Simulation summary

## strontium disulfide in I4/mcm
GGA-PBEsol results
volume: 23.1 Å³ per atom

## TaNb3N4 in Cmm2
r²SCAN results
density of states within about 0.2 eV of the Fermi level: 0.062 states/eV per atom

## CdHg4Se3Te2 in Imm2
optB88-vdW results
remark: without LO-TO splitting
highest zone-center phonon frequency: 177 cm⁻¹

## Ag3Au2Sn in C2
HSE results
formation energy: -0.06 eV per atom

## ZrTe in P-6m2, +1.5% uniaxial strain along [11-20], other dimensions held
CHGNet 0.3.0 (machine-learned potential) results
remark: doubtful: it relaxed to a cell whose proportions differ from the given one's by over 8%
energy relative to the unstrained cell: 2.187 meV/atom
uniaxial stress, positive in tension: 1.778 GPa

## AlGaN2 in R3m, +1.6% biaxial strain in the (0001) plane, other dimensions held
vdW-DF-C09 results
theoretical band gap: 2.37 eV

## Ba2CuNiGe6 in Amm2, at 4 GPa
r²SCAN results
lattice constant a: 6.282 Å
lattice constant b: 6.295 Å
lattice constant c: 9.978 Å
density: 7.008 g/cm³
mean distance to the nearest neighbour: 2.595 Å
shortest distance from Ge to its first shell of neighbours: 2.388 Å

## HfZr3CN2 in Imm2, on the lattice of HfNb3CN2
r²SCAN results
density of states within about 0.2 eV of the Fermi level: 0.594 states/eV per atom

## ditantalum carbide in Fd-3m
PET-MAD-S 1.6 (machine-learned potential) results
formation energy: -0.64 eV per atom
experiment: Ta2C (P-3m1): formation enthalpy = -210 kJ/mol (298.15 K)

## MnP-type nickel monosilicide, -3% uniaxial strain along [001], other dimensions held
GGA-PBEsol results
theoretical band gap: 0.00 eV
experiment: unstrained NiSi (Pnma): band gap = 0 eV (metallic, no gap)

## HfNbO4 in I-4m2, at 12 GPa
HSE results
density of states within about 0.2 eV of the Fermi level: 0.492 states/eV per atom

## Ba2Ag in I4/mmm
PET-OMAD-S (machine-learned potential) results
shear modulus (Hill average): 9.89 GPa
Young's modulus (Hill average): 24.38 GPa
elastic constant C11: 33.48 GPa
elastic constant C12: 9.09 GPa
elastic constant C13: 7.13 GPa
elastic constant C33: 24.63 GPa